DFT results

| formula | space group | theory | V/N [Å^3/atom] |
|---|---|---|---|
| cubic osmium vanadium germanide Os₂VGe | Fm-3m | r2SCAN+rVV10 | 14 |
| triclinic NaCa₃CeV₃O₁₃ | P-1 | r2SCAN+U | 13 |
| BiMnSbSe2S2 | P21 | r2SCAN+rVV10 | 25 |
| orthorhombic manganese nitride Mn₃N | Cmmm | r²SCAN | 12 |